RPBE//rev-vdW-DF2 predicts that CHOH coadsorbed with acac on Ru(10-15) (acac preadsorbed at 1.8 nm⁻²) (1.69 nm² cell, acac: acetylacetonate) (remark: the same calculation in rev-vdW-DF2 missed its lab check on clean surfaces) has a formation energy (against CH4(g), H2O(g) and H2(g)) of 1.56 eV. RPBE//rev-vdW-DF2 gives CH2CHCH adsorbed on Al/Ir-terminated IrAl(110) precovered with 5.9 AlCl per nm² (1.02 nm² cell) (remark: the same calculation in rev-vdW-DF2 missed its lab check on clean surfaces; the layer rearranges into a higher form than its reference, and a lower one may exist) a formation energy (against CH4(g) and H2(g)) of 4.95 eV and a change in adsorption energy from the clean surface (positive if weaker) of 1.14 eV. rev-vdW-DF2 predicts that CH2 adsorbed on Mo(110) precovered with 1.1 PhMe per nm² (1.75 nm² cell) (remark: this method missed its lab check on clean surfaces) has a formation energy (against CH4(g) and H2(g)) of 0.23 eV. optB86b-vdW on r²SCAN geometries predicts that a neutral Zr vacancy defect in zirconium carbide (ZrC) (space group Fm-3m, cubic) (rich limits set by the pure elements or spontaneous vacancies, ignoring other compounds) (remark: not checked against measurements; a lower resting form isn't counted; the vacancy reconstructs) has a formation energy (Zr-rich) of 7.61 eV and a formation energy (C-rich) of 6.42 eV. HISS predicts that Cu interstitial near the amorphous Al₂O₃/amorphous InGaZnO₄ interface (1.2 Å into the amorphous InGaZnO4 from interface 1, bonded to 4 O at charge +3, bonded to 3 O at charge +1, Fermi level at the VBM of amorphous InGaZnO4, against fcc Cu) (remark: one site in one model; a hybrid's energy for a metal is a doubtful reference; not checked against measurements) has a formation energy (charge +2) of -4.95 eV and a formation energy (charge +1) of -2.51 eV. DD-PBE0 gives interstitial F in amorphous In-Zn oxide (In:Zn = 1:2) (at a site where it rests at charge -1 as a fluoride ion, with F bonded to Zn at 1.90 Å, In at 2.44 Å, Fermi level at the conduction band minimum, against ½F2) (remark: a learned potential made the glass; not checked against measurements; one site in one model; includes a lasting rearrangement of the glass) a formation energy (charge -1) of -3.19 eV. rev-vdW-DF2 predicts that the H adatom on Al/Rh-terminated RhAl(110) at an initial Rh adatom coverage of 15.8 nm⁻² (1.01 nm² cell) (remark: this method missed its lab check on clean surfaces) has a formation energy (against H2(g)) of -0.64 eV and a change in adsorption energy from the clean surface (positive if weaker) of -0.15 eV. HISS predicts that vacant N site near the boundary between Al₂SiO₅ and GaN(0001) (6.1 Å into the GaN from interface 2, the N face, (000-1), of GaN against Al2SiO5, at a site bonded to 4 Ga, Fermi level at the VBM of GaN, against N2 molecules) (remark: one site in one model; not checked against measurements) has a formation energy (charge +2) of -0.59 eV, a formation energy (charge +1) of 0.61 eV, a formation energy (charge 0) of 4.68 eV and a formation energy (charge -1) of 8.39 eV. RPBE//rev-vdW-DF2 predicts that CH2CHCH(CH2)O adsorbed on Rh(100) (remark: the same calculation in rev-vdW-DF2 missed its lab check) has a formation energy (against CH4(g), H2O(g) and H2(g)) of 5.13 eV. optB88-vdW//rev-vdW-DF2 predicts that Al(CH₂CHCH₂)Cl on Al-terminated NiAl(100) (remark: the same calculation in rev-vdW-DF2 missed its lab check) has a formation energy (against Al(s), CH4(g), HCl(g) and H2(g)) of -0.39 eV. HISS gives interstitial O in a non-crystalline In-Ga-Zn mixed oxide (In:Ga:Zn = 3:1:1 by moles of metal) (at a site where it rests at charge 0 as a peroxide ion, with O bonded to Zn at 1.97 Å, Ga at 2.04 Å, and O bonded to In at 2.09 Å, In at 2.19 Å, Fermi level at the conduction band minimum, against ½O2) (remark: a learned potential made the glass; not checked against measurements, and a related check on crystals missed; a single hole may be bound too weakly; one site in one model; includes a lasting rearrangement of the glass) a formation energy (charge -1) of 0.39 eV. r2SCAN predicts that V_Si near the interface of SiO₂ on a strain-relaxed Si₀.₇₅Ge₀.₂₅(001) substrate (3.8 Å into the Si0.75Ge0.25 from interface 1, at a site bonded to 1 Ge + 3 Si, Fermi level at the VBM of Si0.75Ge0.25, against Si) (remark: one site in one model; includes a wider rearrangement of the stack; the defect moves or rebonds away from this site; not checked against measurements) has a formation energy (charge 0) of 2.18 eV. HSE06 predicts that interstitial oxygen near the interface between amorphous Al₂O₃ and bixbyite In₂O₃(001) (2.7 Å into the amorphous Al2O3 from interface 2, bonded to 1 Al + 1 In + 1 O at charge +2, bonded to 3 Al at charge -2, Fermi level at the VBM of bixbyite In2O3, against O2 molecules) (remark: one site in one model; the defect moves or rebonds away from this site; its depth differs with its charge; not checked against measurements) has a formation energy (charge -1) of 3.69 eV. HISS predicts that interstitial O near SiO₂-covered polar faces of Al₀.₂₅Ga₀.₇₅N (5.1 Å into the Al0.25Ga0.75N from interface 2, the N face, (000-1), of Al0.25Ga0.75N against SiO2, bonded to 2 Al + 2 Ga at charge +2, bonded to 3 Al at charge -2, Fermi level at the VBM of Al0.25Ga0.75N, against O2 molecules) (remark: one site in one model; includes a wider rearrangement of the stack; the defect moves or rebonds away from this site; not checked against measurements) has a formation energy (charge +2) of -2.77 eV and a formation energy (charge +1) of -1.30 eV. rev-vdW-DF2 predicts that atomic hydrogen on the Ni-terminated (100) surface of δ-Ni₂Si (lattice axes b < a < c), precovered with 9.6 SiCl per nm² (1.05 nm² cell) (remark: this method missed its lab check on clean surfaces; an adsorbed state may be short-lived) has a formation energy (against H2(g)) of 0.32 eV and a change in adsorption energy from the clean surface (positive if weaker) of 0.59 eV. HISS gives interstitial O in amorphous InGaZnO4 (cooled at 270 K/ps) (at a site where it rests at charge 0 as a peroxide ion, with O bonded to Ga at 1.98 Å, Ga at 2.12 Å, and O bonded to In at 2.09 Å, In at 2.22 Å, Fermi level at the conduction band minimum, against ½O2) (remark: a learned potential made the glass; not checked against measurements, and a related check on crystals missed; one site in one model; includes a lasting rearrangement of the glass) a formation energy (charge -2) of -2.59 eV. r²SCAN+rVV10//rev-vdW-DF2 gives Ni(cyclo[C(CHCH3)CHCHCHCH]) adsorbed on Al-terminated Ni2Al3(10-11) (remark: the same calculation in rev-vdW-DF2 missed its lab check) a formation energy (against Ni(s), CH4(g) and H2(g)) of 5.57 eV. rev-vdW-DF2 gives H adatom on Si-terminated IrSi(011) (axes b < a < c) at an Cl precoverage of 8.9 nm⁻² (1.57 nm² cell) (remark: this method missed its lab check on clean surfaces) a formation energy (against H2(g)) of -0.57 eV and a change in adsorption energy from the clean surface (positive if weaker) of -0.21 eV. DD-PBE0 predicts that N on O's site in amorphous Ga-Zn oxide (Ga:Zn = 1:1) (at an O site originally bonded to Ga at 1.85 Å, Ga at 1.89 Å, Zn at 1.97 Å, Fermi level at the conduction band minimum, against ½N2 and ½O2) (remark: a learned potential made the glass; not checked against measurements, and a related check on crystals missed; one site in one model; includes a lasting rearrangement of the glass) has a formation energy (charge -1) of 2.58 eV. DD-PBE0 predicts that a substitutional fluorine impurity (F_O) in amorphous In-Ga-Zn-O of composition In:Ga:Zn = 1:4:1 (at an O site originally bonded to Ga at 1.81 Å, Ga at 1.91 Å, In at 2.12 Å, Fermi level at the conduction band minimum, against ½F2 and ½O2) (remark: a learned potential made the glass; not checked against measurements; one site in one model) has a formation energy (charge +1) of -0.59 eV. HSE06 gives V_Si near the interface of SiO₂ on a strain-relaxed Si₀.₅Ge₀.₅(001) substrate (0.8 Å into the Si0.5Ge0.5 from interface 2, at a site bonded to 1 Ge + 2 O + 1 Si, Fermi level at the VBM of Si0.5Ge0.5, against Si) (remark: one site in one model; not checked against measurements) a formation energy (charge 0) of 2.70 eV. optB88-vdW//rev-vdW-DF2 gives AlHCl on the (001) face of Al/Cu-terminated η2-CuAl in the b < c < a setting (remark: the same calculation in rev-vdW-DF2 missed its lab check) a formation energy (against Al(s) and HCl(g)) of -2.14 eV. HSE06 predicts that O interstitial near the amorphous SiO₂/amorphous InGaZnO₄ interface (1.2 Å into the amorphous InGaZnO4 from interface 1, bonded to 1 In + 1 O at charge +2, bonded to 2 Ga + 1 In at charge -2, Fermi level at the VBM of amorphous InGaZnO4, against O2 molecules) (remark: one site in one model; includes a wider rearrangement of the stack; not converged with the cell's size; not checked against measurements) has a formation energy (charge +2) of -1.09 eV. HSE06 predicts that Ga on Hf's site near the interface of amorphous HfO2 on amorphous InGaZnO4 (1.7 Å into the amorphous HfO2 from interface 2, at a site bonded to 6 O, Fermi level at the VBM of amorphous InGaZnO4, against α-Ga and hcp Hf) (remark: one site in one model; a hybrid's energy for a metal is a doubtful reference; not checked against measurements) has a formation energy (charge +1) of 4.82 eV, a formation energy (charge 0) of 7.00 eV and a formation energy (charge -1) of 8.57 eV.